DFT results

| Formula | Case | Functional | Remark | Result |
|---|---|---|---|---|
| wz-GaN with a cation-site Lu concentration of 4.17% | stress-free, one quasi-random Ga46Lu2N48 cell, single domain | HSE06 hybrid DFT | not checked against measurements | piezoelectric modulus e33 0.86 C/m2; piezoelectric modulus e31 -0.43 C/m2; piezoelectric modulus e15 -0.30 C/m2; clamped-film piezoelectric coefficient e31,f -0.67 C/m2 |
| Hf0.5Zr0.5O2 in the polar orthorhombic Pca2_1 structure with La replacing 6.25% and Si replacing 3.12% of the cations, charge-balanced by vacancies on 1.56% of the O sites | stress-free, one quasi-random Zr15Hf14La2SiO63 cell, single domain, axis 1 the long one and 3 along the polarization as counted from fluorite | r2SCAN+rVV10 | not checked against measurements | piezoelectric modulus e33 -1.11 C/m2; piezoelectric modulus e31 -0.95 C/m2; piezoelectric modulus e32 -1.34 C/m2; piezoelectric modulus e15 0.05 C/m2; piezoelectric modulus e24 0.74 C/m2 |
| ZrO2 in the polar orthorhombic Pca2_1 structure with Al replacing 6.25% and Sc replacing 6.25% of the cations, charge-balanced by vacancies on 3.12% of the O sites | stress-free, one quasi-random Zr28Al2Sc2O62 cell, single domain, axis 1 the long one and 3 along the polarization as counted from fluorite | DFT (PBEsol) | not checked against measurements; a more distorted form of the stress-free polar phase is lower | piezoelectric modulus e33 -1.83 C/m2; piezoelectric modulus e31 -0.18 C/m2; piezoelectric modulus e32 -1.50 C/m2; piezoelectric modulus e15 0.08 C/m2; piezoelectric modulus e24 0.93 C/m2 |
| In/Ta co-substituted Pca2₁ ZrO2 (In on 6.25% of cation sites, Ta on 6.25% of cation sites) | stress-free, one quasi-random Zr28In2Ta2O64 cell, single domain, axis 1 the long one and 3 along the polarization as counted from fluorite | r2SCAN meta-GGA | not checked against measurements | piezoelectric modulus e33 -1.56 C/m2; piezoelectric modulus e31 -2.34 C/m2; piezoelectric modulus e32 -1.89 C/m2; piezoelectric modulus e15 -0.34 C/m2; piezoelectric modulus e24 0.72 C/m2 |
| wz-AlN with a cation-site In concentration of 16.7% | stress-free, one quasi-random Al40In8N48 cell, single domain | r2SCAN meta-GGA | not checked against measurements | piezoelectric modulus e33 1.32 C/m2; piezoelectric modulus e31 -0.57 C/m2; piezoelectric modulus e15 -0.34 C/m2; clamped-film piezoelectric coefficient e31,f -0.95 C/m2 |
| polar orthorhombic HfO2 (space group 29) with cation-site In at 6.25% and compensating O vacancies on 1.56% of the O sublattice | stress-free, one quasi-random Hf30In2O63 cell, single domain, axis 1 the long one and 3 along the polarization as counted from fluorite | DFT (PBEsol) | not checked against measurements | piezoelectric modulus e33 -1.14 C/m2; piezoelectric modulus e31 -1.38 C/m2; piezoelectric modulus e32 -1.19 C/m2; piezoelectric modulus e15 -0.14 C/m2; piezoelectric modulus e24 0.64 C/m2 |
| polar orthorhombic (Pca21) HfO2 with Y on 18.8% of the cation sites and compensating vacancies on 4.69% of the O sites | stress-free, one quasi-random Hf26Y6O61 cell, single domain, axis 1 the long one and 3 along the polarization as counted from fluorite | HSE06 hybrid DFT | not checked against measurements; the polar phase is strongly distorted | piezoelectric modulus e33 -0.02 C/m2; piezoelectric modulus e31 0.30 C/m2; piezoelectric modulus e32 -0.07 C/m2; piezoelectric modulus e15 0.22 C/m2; piezoelectric modulus e24 0.59 C/m2 |
| wurtzite Al0.67Sc0.33N with Lu on 16.7% of the cation sites | stress-free, one quasi-random Al24Sc16Lu8N48 cell, single domain | HSE06 hybrid DFT | not checked against measurements | piezoelectric modulus e33 3.10 C/m2; piezoelectric modulus e31 -0.82 C/m2; piezoelectric modulus e15 -0.18 C/m2; clamped-film piezoelectric coefficient e31,f -3.48 C/m2 |
| polar orthorhombic (Pca21) Hf0.5Zr0.5O2 with La on 6.25% of the cation sites and compensating vacancies on 1.56% of the O sites | (001) film at -1% biaxial strain, one quasi-random Hf15Zr15La2O63 cell, single domain, axis 1 the long one and 3 along the polarization as counted from fluorite | DFT (PBEsol) | not checked against measurements | piezoelectric modulus e33 -1.20 C/m2; piezoelectric modulus e31 -1.11 C/m2; piezoelectric modulus e32 -1.61 C/m2; piezoelectric modulus e15 -0.15 C/m2; piezoelectric modulus e24 0.74 C/m2 |
| wurtzite Al0.67Sc0.33N with Hf on 6.25% of the cation sites and compensating vacancies on 2.08% of the cation sites | stress-free, one quasi-random Al28Sc16Hf3N48 cell, single domain | DFT (PBEsol) | not checked against measurements | piezoelectric modulus e33 2.95 C/m2; piezoelectric modulus e31 -0.71 C/m2; piezoelectric modulus e15 -0.20 C/m2; clamped-film piezoelectric coefficient e31,f -3.05 C/m2 |
| polar orthorhombic (Pca21) Hf0.5Zr0.5O2 with Ge on 6.25% of the cation sites | (001) film at -1% biaxial strain, one quasi-random Hf15Zr15Ge2O64 cell, single domain, axis 1 the long one and 3 along the polarization as counted from fluorite | DFT-LDA | not checked against measurements | piezoelectric modulus e33 -1.52 C/m2; piezoelectric modulus e31 -1.43 C/m2; piezoelectric modulus e32 -1.74 C/m2; piezoelectric modulus e15 -0.18 C/m2; piezoelectric modulus e24 0.88 C/m2 |
| polar orthorhombic (Pca21) Hf0.5Zr0.5O2 with Si on 6.25% of the cation sites | (111) film at -2% biaxial strain, one quasi-random Hf15Zr15Si2O64 cell, single domain, axis 1 the long one and 3 along the polarization as counted from fluorite | r2SCAN meta-GGA | not checked against measurements | piezoelectric modulus e33 -2.22 C/m2; piezoelectric modulus e31 -2.33 C/m2; piezoelectric modulus e32 -2.15 C/m2; piezoelectric modulus e15 -0.45 C/m2; piezoelectric modulus e24 0.87 C/m2 |
| noncentrosymmetric orthorhombic Pca2₁ polymorph of HfO2 | (011) film at +3% biaxial strain, single domain, axis 1 the long one and 3 along the polarization as counted from fluorite | r2SCAN meta-GGA | not checked against measurements | piezoelectric modulus e33 -2.65 C/m2; piezoelectric modulus e31 -5.72 C/m2; piezoelectric modulus e32 -2.63 C/m2; piezoelectric modulus e15 -0.96 C/m2; piezoelectric modulus e24 0.32 C/m2 |
| wurtzite AlN with Be on 12.5% of the cation sites and compensating vacancies on 4.17% of the N sites | stress-free, one quasi-random Al42Be6N46 cell, single domain | HSE06 hybrid DFT | not checked against measurements | piezoelectric modulus e33 1.44 C/m2; piezoelectric modulus e31 -0.56 C/m2; piezoelectric modulus e15 -0.28 C/m2; clamped-film piezoelectric coefficient e31,f -1.00 C/m2 |
| wurtzite Al0.83Sc0.17N with Lu on 4.17% of the cation sites | stress-free, one quasi-random Al38Sc8Lu2N48 cell, single domain | r2SCAN meta-GGA | not checked against measurements | piezoelectric modulus e33 1.91 C/m2; piezoelectric modulus e31 -0.66 C/m2; piezoelectric modulus e15 -0.28 C/m2; clamped-film piezoelectric coefficient e31,f -1.52 C/m2 |
| ZrO2:Sn (polar orthorhombic, Pca2_1) with Sn on 3.12% of cation sites and 1.56% of O sites vacant, the vacancies uncompensated | stress-free, one quasi-random Zr31SnO63 cell, single domain, axis 1 the long one and 3 along the polarization as counted from fluorite | DFT-LDA | not checked against measurements | piezoelectric modulus e33 -1.67 C/m2; piezoelectric modulus e31 -1.24 C/m2; piezoelectric modulus e32 -1.86 C/m2; piezoelectric modulus e15 -0.20 C/m2; piezoelectric modulus e24 0.77 C/m2 |
| wz-AlN with a cation-site Sc concentration of 8.33% | (0001) film at -2% biaxial strain, one quasi-random Al44Sc4N48 cell, single domain | r2SCAN meta-GGA | not checked against measurements | piezoelectric modulus e33 1.26 C/m2; piezoelectric modulus e31 -0.72 C/m2; piezoelectric modulus e15 -0.43 C/m2; clamped-film piezoelectric coefficient e31,f -1.11 C/m2 |
| polar orthorhombic HfO2 (space group 29) with cation-site Mg at 3.12% and compensating O vacancies on 1.56% of the O sublattice | (001) film at +1% biaxial strain, one quasi-random Hf31MgO63 cell, single domain, axis 1 the long one and 3 along the polarization as counted from fluorite | r2SCAN+rVV10 | not checked against measurements | piezoelectric modulus e33 -1.56 C/m2; piezoelectric modulus e31 -1.99 C/m2; piezoelectric modulus e32 -1.51 C/m2; piezoelectric modulus e15 -0.37 C/m2; piezoelectric modulus e24 0.52 C/m2 |
| w-Al0.67Sc0.33N with 4.17% of the anion sites occupied by C and 4.17% by O | stress-free, one quasi-random Al32Sc16C2N44O2 cell, single domain | r2SCAN+rVV10 | not checked against measurements | piezoelectric modulus e33 2.61 C/m2; piezoelectric modulus e31 -0.75 C/m2; piezoelectric modulus e15 -0.25 C/m2; clamped-film piezoelectric coefficient e31,f -2.36 C/m2 |
| wurtzite AlN with Mg and Zr substituting for 25% and 25% of all cations, respectively, and successively filling neighboring (0001) planes | stress-free, Al24Mg12Zr12N48 cell, single domain | r2SCAN+rVV10 | not checked against measurements | piezoelectric modulus e33 1.54 C/m2; piezoelectric modulus e31 -0.51 C/m2; piezoelectric modulus e15 -0.46 C/m2; clamped-film piezoelectric coefficient e31,f -1.29 C/m2 |
| polar orthorhombic (Pca21) ZrO2 with Nb on 12.5% of the cation sites and N on 6.25% of the anion sites | stress-free, one quasi-random Zr28Nb4O60N4 cell, single domain, axis 1 the long one and 3 along the polarization as counted from fluorite | r2SCAN meta-GGA | not checked against measurements | piezoelectric modulus e33 -1.42 C/m2; piezoelectric modulus e31 -2.54 C/m2; piezoelectric modulus e32 -2.19 C/m2; piezoelectric modulus e15 -0.44 C/m2; piezoelectric modulus e24 0.85 C/m2 |
| lithium- and silicon-codoped wurtzite AlN, with 2.08% and 4.17% of cation sites occupied, respectively | stress-free, one quasi-random Al45Si2LiN48 cell, single domain | r2SCAN meta-GGA | not checked against measurements | piezoelectric modulus e33 1.47 C/m2; piezoelectric modulus e31 -0.57 C/m2; piezoelectric modulus e15 -0.30 C/m2; clamped-film piezoelectric coefficient e31,f -0.98 C/m2 |
| La/P co-substituted Pca2₁ Hf0.5Zr0.5O2 (La on 6.25% of cation sites, P on 6.25% of cation sites) | stress-free, one quasi-random Hf14Zr14La2P2O64 cell, single domain, axis 1 the long one and 3 along the polarization as counted from fluorite | DFT (PBEsol) | not checked against measurements; the polar phase is strongly distorted; a more distorted form of the stress-free polar phase is lower; functionals disagree widely | piezoelectric modulus e33 -1.51 C/m2 |
| Hf0.5Zr0.5O2 in the polar orthorhombic Pca2_1 structure with La replacing 3.12% and Al replacing 3.12% of the cations, charge-balanced by vacancies on 1.56% of the O sites | stress-free, one quasi-random Hf15Zr15LaAlO63 cell, single domain, axis 1 the long one and 3 along the polarization as counted from fluorite | HSE06 hybrid DFT | not checked against measurements | piezoelectric modulus e33 -1.38 C/m2; piezoelectric modulus e31 -1.67 C/m2; piezoelectric modulus e32 -1.64 C/m2; piezoelectric modulus e15 -0.26 C/m2; piezoelectric modulus e24 0.48 C/m2 |
| polar orthorhombic (Pca21) Hf0.5Zr0.5O2 with Ce on 6.25% of the cation sites | (111) film at +3% biaxial strain, one quasi-random Hf15Zr15Ce2O64 cell, single domain, axis 1 the long one and 3 along the polarization as counted from fluorite | r2SCAN meta-GGA | not checked against measurements | piezoelectric modulus e33 -2.47 C/m2; piezoelectric modulus e31 -4.97 C/m2; piezoelectric modulus e32 -3.08 C/m2; piezoelectric modulus e15 -0.69 C/m2; piezoelectric modulus e24 0.69 C/m2 |
| polar orthorhombic Hf0.5Zr0.5O2 (space group 29) with cation-site Al at 12.5% and compensating O vacancies on 3.12% of the O sublattice | stress-free, one quasi-random Hf14Zr14Al4O62 cell, single domain, axis 1 the long one and 3 along the polarization as counted from fluorite | r2SCAN+rVV10 | not checked against measurements; the polar phase is strongly distorted; a more distorted form of the stress-free polar phase is lower; linear only in small strains | piezoelectric modulus e33 -3.07 C/m2; piezoelectric modulus e31 -1.20 C/m2; piezoelectric modulus e32 -1.51 C/m2; piezoelectric modulus e15 -0.04 C/m2; piezoelectric modulus e24 0.73 C/m2 |
| strontium- and germanium-codoped wurtzite GaN, with 12.5% and 12.5% of cation sites occupied, respectively | stress-free, one quasi-random Ga36Sr6Ge6N48 cell, single domain | HSE06 hybrid DFT | not checked against measurements | piezoelectric modulus e33 0.65 C/m2; piezoelectric modulus e31 -0.30 C/m2; piezoelectric modulus e15 -0.30 C/m2; clamped-film piezoelectric coefficient e31,f -0.50 C/m2 |
| HfO2 in the polar orthorhombic Pca2_1 structure with Y replacing 3.12% and Gd replacing 3.12% of the cations, charge-balanced by vacancies on 1.56% of the O sites | stress-free, one quasi-random Hf30YGdO63 cell, single domain, axis 1 the long one and 3 along the polarization as counted from fluorite | DFT-LDA | not checked against measurements | piezoelectric modulus e33 -1.45 C/m2; piezoelectric modulus e31 -1.06 C/m2; piezoelectric modulus e32 -1.35 C/m2; piezoelectric modulus e15 -0.12 C/m2; piezoelectric modulus e24 0.67 C/m2 |
| beryllium- and zirconium-codoped wurtzite AlN, with 8.33% and 8.33% of cation sites occupied, respectively | stress-free, one quasi-random Al40Be4Zr4N48 cell, single domain | DFT-LDA | not checked against measurements | piezoelectric modulus e33 2.20 C/m2; piezoelectric modulus e31 -0.73 C/m2; piezoelectric modulus e15 -0.35 C/m2; clamped-film piezoelectric coefficient e31,f -1.66 C/m2 |
| polar orthorhombic Hf0.5Zr0.5O2 (space group 29) with cation-site B at 6.25% and compensating O vacancies on 1.56% of the O sublattice | stress-free, one quasi-random Hf15Zr15B2O63 cell, single domain, axis 1 the long one and 3 along the polarization as counted from fluorite | DFT (PBEsol) | not checked against measurements | piezoelectric modulus e33 -1.19 C/m2; piezoelectric modulus e31 -0.89 C/m2; piezoelectric modulus e32 -1.12 C/m2; piezoelectric modulus e15 -0.04 C/m2; piezoelectric modulus e24 0.65 C/m2 |
| polar orthorhombic Hf0.5Zr0.5O2 (space group 29) with cation-site Sc at 6.25% and compensating O vacancies on 1.56% of the O sublattice | (001) film at -3% biaxial strain, one quasi-random Hf15Zr15Sc2O63 cell, single domain, axis 1 the long one and 3 along the polarization as counted from fluorite | r2SCAN+rVV10 | not checked against measurements; functionals disagree widely | piezoelectric modulus e33 -0.34 C/m2 |
| wurtzite GaN with Zn on 33.3% of the cation sites and Nb on 16.7% of the cation sites | stress-free, one quasi-random Ga24Zn16Nb8N48 cell, single domain | DFT (PBEsol) | not checked against measurements | piezoelectric modulus e33 1.48 C/m2; piezoelectric modulus e31 -0.44 C/m2; piezoelectric modulus e15 -0.16 C/m2; clamped-film piezoelectric coefficient e31,f -1.07 C/m2 |